DFT results

When L12-ordered CoPt3 is calculated with r2SCAN, with independent particles, the optical constant k of the film at 365 nm is 3.29 and the index of refraction of the film at 365 nm is 1.67.
We ran r2SCAN, with independent particles on Ca3Ge4Rh4 in Immm and found that its optical constant k of the film at 365 nm is 2.09 and its index of refraction of the film at 365 nm is 1.66.
We ran r2SCAN, with independent particles on Sc3Zn3O in Fd-3m and found that its optical constant k of the film at 365 nm is 2.11 and its index of refraction of the film at 365 nm is 2.50.
We ran r2SCAN, with independent particles on γ-titanium aluminide in P4/mmm and found that its optical constant k of the film at 365 nm is 2.41 and its index of refraction of the film at 365 nm is 2.29.
We ran r2SCAN+rVV10 with the gap of HSE06, with independent particles on O4PbZr in P2/c and found that its optical constant k of the film at 365 nm is 0.00 and its index of refraction of the film at 365 nm is 2.53.
We ran r2SCAN with the gap of HSE06, with independent particles on Zn3CrN4 in Pmn21 and found that its optical constant k of the film at 365 nm is 1.56 and its index of refraction of the film at 365 nm is 3.02.
We ran r2SCAN, with independent particles on CuSi in Immm and found that its optical constant k of the film at 365 nm is 2.40 and its index of refraction of the film at 365 nm is 2.22.
We ran r2SCAN with the gap of HSE06, with independent particles on K4RuO4 in I4/m and found that its optical constant k of the film at 365 nm is 0.05 and its index of refraction of the film at 365 nm is 2.38.
We ran r2SCAN+rVV10, with independent particles on Er5CuS4 in I4/m and found that its optical constant k of the film at 365 nm is 1.31 and its index of refraction of the film at 365 nm is 1.97.
When Cu2GeSTe3Zn in Cm is calculated with r2SCAN+rVV10, with independent particles, the optical constant k of the film at 365 nm is 1.37 and the index of refraction of the film at 365 nm is 3.37.
We ran r2SCAN, with independent particles on Fe2MnSi in Fm-3m and found that its optical constant k of the film at 365 nm is 3.63 and its index of refraction of the film at 365 nm is 2.87.
We ran r2SCAN, with independent particles on C4Ga4Zr in P-3m1 and found that its optical constant k of the film at 365 nm is 0.93 and its index of refraction of the film at 365 nm is 3.45.
When PrHoTe2 in R3m is calculated with r2SCAN, with independent particles, the optical constant k of the film at 365 nm is 1.10 and the index of refraction of the film at 365 nm is 2.86.
We ran r2SCAN, with independent particles on Al4HfMg in F-43m and found that its optical constant k of the film at 365 nm is 4.16 and its index of refraction of the film at 365 nm is 2.75.
We ran r2SCAN+rVV10, with independent particles on Al3Mn in P6_3/mmc and found that its optical constant k of the film at 365 nm is 3.53 and its index of refraction of the film at 365 nm is 2.53.
When Ni5O8 in R-3m is calculated with r2SCAN+U with the gap of HSE06, with independent particles, the optical constant k of the film at 365 nm is 1.38 and the index of refraction of the film at 365 nm is 3.71.
When hafnium pentatelluride in Cmcm is calculated with r2SCAN, with independent particles, the optical constant k of the film at 365 nm is 1.80 and the index of refraction of the film at 365 nm is 2.60.
We ran r2SCAN+U with the gap of HSE06, with independent particles on O12V5 in P2_1/c and found that its optical constant k of the film at 365 nm is 0.11 and its index of refraction of the film at 365 nm is 2.83.
We ran r2SCAN, with independent particles on CoNiPt2 in P4/mmm and found that its optical constant k of the film at 365 nm is 3.13 and its index of refraction of the film at 365 nm is 1.72.
When osbornite (titanium nitride) is calculated with r2SCAN, with independent particles, the optical constant k of the film at 365 nm is 0.98 and the index of refraction of the film at 365 nm is 2.24.
We ran r2SCAN, with independent particles on C2HfTa3 in P-3m1 and found that its optical constant k of the film at 365 nm is 2.36 and its index of refraction of the film at 365 nm is 3.01.
When Bi2Pr3Te in C2/c is calculated with r2SCAN+rVV10, with independent particles, the optical constant k of the film at 365 nm is 1.99 and the index of refraction of the film at 365 nm is 2.89.
We ran r2SCAN, with independent particles on B2Os3Sc in P6/mmm and found that its optical constant k of the film at 365 nm is 2.77 and its index of refraction of the film at 365 nm is 2.86.
When BaBi2Ga in C2/c is calculated with r2SCAN, with independent particles, the optical constant k of the film at 365 nm is 2.80 and the index of refraction of the film at 365 nm is 2.19.
We ran r2SCAN, with independent particles on Hf3Sb in I-4 and found that its optical constant k of the film at 365 nm is 2.24 and its index of refraction of the film at 365 nm is 2.45.
We ran r2SCAN, with independent particles on HfNbC2 in R-3m and found that its optical constant k of the film at 365 nm is 1.97 and its index of refraction of the film at 365 nm is 3.15.
When Co5FeGa2 in P4/mmm is calculated with r2SCAN, with independent particles, the optical constant k of the film at 365 nm is 2.41 and the index of refraction of the film at 365 nm is 1.89.
We ran r2SCAN, with independent particles on C2PtTi3 in P6_3/mmc and found that its optical constant k of the film at 365 nm is 2.55 and its index of refraction of the film at 365 nm is 2.82.
We ran r2SCAN with the gap of HSE06, with independent particles on X1-lanthanum oxyorthosilicate and found that its optical constant k of the film at 365 nm is 0.00 and its index of refraction of the film at 365 nm is 1.92.
We ran r2SCAN+U with the gap of HSE06, with independent particles on FO2W in C2/c and found that its optical constant k of the film at 365 nm is 0.53 and its index of refraction of the film at 365 nm is 1.73.
We ran r2SCAN, with independent particles on NiSiSr2 in Pmmn and found that its optical constant k of the film at 365 nm is 1.80 and its index of refraction of the film at 365 nm is 2.40.
When Bi2O5V in Ama2 is calculated with r2SCAN+U with the gap of HSE06, with independent particles, the optical constant k of the film at 365 nm is 0.15 and the index of refraction of the film at 365 nm is 2.48.